According to LDA, tetragonal Ca1 Li1 Sn1 [I4/mmm] has an electronic DOS in a window of about ±0.2 eV centered on the Fermi energy of 0.594 states/eV per atom. At the PBEsol+SOC level, orthorhombic In2 Sc1 Y2 [Immm] shows an electronic DOS in a window of about ±0.2 eV centered on the Fermi energy of 1.118 states/eV per atom.